DFT results

We ran mBJ on a substitutional Hg impurity at the Al site (next to 4 P) in InAl2P2Sb [No. 44] (1 in 10) and found that its calculated maximum bandgap in the neighbourhood of the Fermi energy is 0.937 eV and its calculated energy of the lowest unoccupied state relative to the highest occupied state is 0.000 eV.

We ran PBEsol on VMn2Zn [No. 123] (remark: doubtful) and found that its longitudinal wave speed c_L in a polycrystal is 6.170 km/s, its aggregate shear-wave velocity V_S is 3.470 km/s and its Θ_D (elastic) is 501.8 K.

When a substitutional Ag impurity at the Cd site in ordered Cd0.75Hg0.25S [No. 215] (1 in 12) is calculated with HSE06, the calculated maximum bandgap in the neighbourhood of the Fermi energy is 1.463 eV and the calculated energy of the lowest unoccupied state relative to the highest occupied state is 0.000 eV.

When the (11-20) surface plane of O3-type NaTiS2 (10.4 Å film) is calculated with SevenNet-l3i5 (machine-learned potential), the γ_surf is 0.47 J m-2.

We ran r2SCAN on a substitutional Pt impurity at the Sn site in zeta′-Au5Sn (12.5% Pt) and found that its a is 5.104 Å, its c is 14.55 Å, its average nearest-neighbor distance at the 12-coordinate dopant site is 2.906 Å and its per-atom volume change ΔV/V_0 is -0.862 %.

When an isolated sheet of SnSe2 [No. 166] (3 layers) is calculated with MS-PBEl, the electron affinity χ is 5.23 eV. In the lab, SnSe2 (P-3m1) shows an electron affinity of 5.18 eV (n-type).

We ran LDA on a substitutional Fe impurity at the Si site in HfSiO4 [No. 141] (1 in 8) and found that its net spin magnetic moment per cell is 2 Bohr magnetons and its maximum spin magnetic moment on a single atom is 1.490 Bohr magnetons.

We ran HSE06 on a neutral Sr-on-La antisite defect (site 2 of 4) in Sr3La4O9 [No. 146] (32-atom cell) and found that its net spin magnetic moment per cell is 1 Bohr magnetons and its maximum spin magnetic moment on a single atom is 0.152 Bohr magnetons.

We ran PBEsol on a substitutional Cd impurity at the Ga site (site 2 of 3) in Ga6SbAs5 [No. 157] (1 in 18) (remark: doubtful) and found that its energy of substitution is 0.78 eV.

We ran r2SCAN on the (10-11) surface plane of AlSnO3 [No. 162] (10.8 Å film) and found that its γ_surf is 1.58 J m-2.

When Cd substituting for Ta in MgTa2O6 [P42/mnm] (1 in 8) is calculated with PBEsol (remark: doubtful: the moment doesn't fit the electron count, so bands are partly filled on this k-mesh), the net spin magnetic moment per cell is 1.536 Bohr magnetons and the maximum spin magnetic moment on a single atom is 0.220 Bohr magnetons.

When a substitutional Mn impurity at the W site in V6WGe [No. 200] (1 in 4) is calculated with HISS, the density of states within about 0.4 eV of the Fermi energy is 0.527 states/eV per atom.

When the (0 0 1) surface plane of YAsTe [No. 62] (8.0 Å film) is calculated with PBEsol, the calculated band-gap energy is 0.00 eV.

We ran r²SCAN+SOC on the (0 1 0) surface plane of Fe5As [No. 65] (5.9 Å film) and found that its vacuum work function is 5.03 eV.

We ran r2SCAN on WHfSiGe3 [No. 5] and found that its a is 4.935 Å, its length of lattice vector b is 8.951 Å, its c is 5.006 Å, its calculated density is 10.50 g/cc, its nearest-neighbor distance averaged over all atoms is 2.580 Å and its mean nearest-neighbour (NN) distance of hafnium for a coordination number of 14 is 2.969 Å.

We ran MS-PBEl on CsK2I2Br [Cmmm] (remark: doubtful: it includes the strain energy of another functional's geometry) and found that its E_form is -1.66 eV per atom.

When a neutral Si-on-Ir antisite defect in ThIrSi3 [No. 107] (25-atom cell) is calculated with r²SCAN+SOC, the density of states within about 0.4 eV of the Fermi energy is 0.406 states/eV per atom.

When a substitutional Al impurity at the Pb site in La2Pd2Pb [No. 127] (1 in 6) is calculated with rev-vdW-DF2 (remark: doubtful: it includes the strain energy of another functional's geometry), the energy of substitution is 0.24 eV.

We ran PBEsol on NiSe2 [No. 141] and found that its E_form is -0.28 eV per atom. Experiment gives NiSe2 (Pa-3) a formation enthalpy of -115.5 kJ/mol (298.15 K, direct reaction calorimetry).

When the (0 1 0) surface plane of CaIrO4 [No. 14] (5.1 Å film) is calculated with MACE-MPA-0 (machine-learned potential), the γ_surf is 0.73 J m-2.

We ran r2SCAN on MgHg4Se3STe [C2221] and found that its E_form is -0.47 eV per atom.

When a neutral Li interstitial in K2Li2PbO4 [No. 12] (27-atom cell) is calculated with HSE06, the calculated energy of the lowest unoccupied state relative to the highest occupied state is 0.000 eV.

We ran PBEsol on La2Ir3PdSi4 [No. 115] and found that its density of states within about 0.4 eV of the Fermi energy is 0.610 states/eV per atom.

When the (1 1 0) surface plane of CsSnSb [No. 12] (8.4 Å film) is calculated with HISS, the IP is 3.88 eV.